Computed values

At the DFT-r2SCAN level, In2PAs in P3m1 (+1% biaxial strain in the (0001) plane) shows an E$_{strained}$ − E$_{unstrained}$ of 2.216 meV/atom and a mean in-plane stress σ$_∥$ (positive = tensile) of 1.290 GPa.
At the MACE-MPA-0 (machine-learned potential) level, Sc2PbS4 in Pnma (+2% uniaxial strain along [001]) shows an E$_{strained}$ − E$_{unstrained}$ of 1.644 meV/atom and a tension-positive uniaxial stress of 1.047 GPa.
At the DFT-r2SCAN level, trigonal ordered Cd$_{0.5}$Hg$_{0.5}$Se$_{0.5}$Te$_{0.5}$ in P3m1 (-0.5% strain applied along the [0001] axis) shows an E$_{strained}$ − E$_{unstrained}$ of 0.161 meV/atom and a tension-positive uniaxial stress of -0.270 GPa.
At the Tersoff (force field) level, Si3Ge5 in Pm (+1% biaxial strain in the (010) plane) shows an E$_{strained}$ − E$_{unstrained}$ of 2.429 meV/atom and a mean in-plane stress σ$_∥$ (positive = tensile) of 1.775 GPa.